{"compound": "4L WSe2 (AbA/BcB/CbC/BaB)", "system": "stacking listed bottom to top, anions in uppercase", "method": "r2SCAN+rVV10", "vdW gap d_vdW between layers 1 and 2 from the bottom (atomic plane to atomic plane) [Å]": 3.279, "vdW gap d_vdW between layers 2 and 3 from the bottom (atomic plane to atomic plane) [Å]": 3.260, "vdW gap d_vdW between layers 3 and 4 from the bottom (atomic plane to atomic plane) [Å]": 3.279}
{"compound": "5-layer stack of WS2 in AbA BcB CaC BcB AbA stacking", "system": "stacking listed bottom to top, anions in uppercase", "method": "rev-vdW-DF2", "remark": "not checked against measurements", "vdW gap d_vdW between layers 1 and 2 from the bottom (atomic plane to atomic plane) [Å]": 3.051, "vdW gap d_vdW between layers 2 and 3 from the bottom (atomic plane to atomic plane) [Å]": 3.050, "vdW gap d_vdW between layers 3 and 4 from the bottom (atomic plane to atomic plane) [Å]": 3.050, "vdW gap d_vdW between layers 4 and 5 from the bottom (atomic plane to atomic plane) [Å]": 3.051}
{"compound": "4-layer stack of H-MoTe2 in AbA CaC AcA CbC stacking", "system": "stacking listed bottom to top, anions in uppercase", "method": "optB86b-vdW", "remark": "not checked against measurements", "vdW gap d_vdW between layers 1 and 2 from the bottom (atomic plane to atomic plane) [Å]": 3.451, "vdW gap d_vdW between layers 2 and 3 from the bottom (atomic plane to atomic plane) [Å]": 3.413, "vdW gap d_vdW between layers 3 and 4 from the bottom (atomic plane to atomic plane) [Å]": 3.451}
{"compound": "a 4-layer stack of MoS2 in AbA BcB CbC BcB stacking", "system": "sites lettered from the bottom, anions in capitals", "method": "rev-vdW-DF2", "remark": "not checked against measurements", "vdW gap d_vdW between layers 1 and 2 from the bottom (atomic plane to atomic plane) [Å]": 3.018, "vdW gap d_vdW between layers 2 and 3 from the bottom (atomic plane to atomic plane) [Å]": 3.040, "vdW gap d_vdW between layers 3 and 4 from the bottom (atomic plane to atomic plane) [Å]": 3.041}
{"compound": "5-layer stack of BN in Ab Bc Ab Bc Cb stacking", "system": "stacking listed bottom to top, anions in uppercase", "method": "DFT (LDA)", "remark": "not checked against measurements", "vdW gap d_vdW between layers 1 and 2 from the bottom (atomic plane to atomic plane) [Å]": 3.227, "vdW gap d_vdW between layers 2 and 3 from the bottom (atomic plane to atomic plane) [Å]": 3.228, "vdW gap d_vdW between layers 3 and 4 from the bottom (atomic plane to atomic plane) [Å]": 3.230, "vdW gap d_vdW between layers 4 and 5 from the bottom (atomic plane to atomic plane) [Å]": 3.254}
{"compound": "stack of MoSe2, MoSe2 and WSe2 (bottom to top) in AbA BcB CbC stacking", "system": "registry given bottom first, anions in caps, strained to a shared lattice constant a", "method": "rev-vdW-DF2", "remark": "not checked against measurements", "vdW gap d_vdW between layers 1 and 2 from the bottom (atomic plane to atomic plane) [Å]": 3.155, "vdW gap d_vdW between layers 2 and 3 from the bottom (atomic plane to atomic plane) [Å]": 3.169}
{"compound": "3-layer InSe with AbbA BccB CaaC stacking", "system": "stacking listed bottom to top, anions in uppercase", "method": "optB86b-vdW", "remark": "not checked against measurements", "vdW gap d_vdW between layers 1 and 2 from the bottom (atomic plane to atomic plane) [Å]": 3.011, "vdW gap d_vdW between layers 2 and 3 from the bottom (atomic plane to atomic plane) [Å]": 3.011}
{"compound": "multilayer MoSe2 (N = 4 layers) in AbA/BcB/CaC/AbA registry", "system": "stacking listed bottom to top, anions in uppercase", "method": "DFT (LDA)", "remark": "not checked against measurements", "vdW gap d_vdW between layers 1 and 2 from the bottom (atomic plane to atomic plane) [Å]": 3.039, "vdW gap d_vdW between layers 2 and 3 from the bottom (atomic plane to atomic plane) [Å]": 3.044, "vdW gap d_vdW between layers 3 and 4 from the bottom (atomic plane to atomic plane) [Å]": 3.040}
{"compound": "trilayer MoS2–WS2–WS2 stacked AbA–BaB–AcA from the bottom up", "system": "registry given bottom first, anions in caps, strained to a shared lattice constant a", "method": "DFT (LDA)", "remark": "not checked against measurements", "vdW gap d_vdW between layers 1 and 2 from the bottom (atomic plane to atomic plane) [Å]": 2.932, "vdW gap d_vdW between layers 2 and 3 from the bottom (atomic plane to atomic plane) [Å]": 2.944}
{"compound": "3-layer stack of α-In2Se3 (fourfold side down) in AbBcA CbBaC AbBcA stacking", "system": "stacking listed bottom to top, anions in uppercase", "method": "optB86b-vdW", "remark": "not checked against measurements; rough, as the gap is nearly or fully closed", "vdW gap d_vdW between layers 1 and 2 from the bottom (atomic plane to atomic plane) [Å]": 2.964, "vdW gap d_vdW between layers 2 and 3 from the bottom (atomic plane to atomic plane) [Å]": 2.960}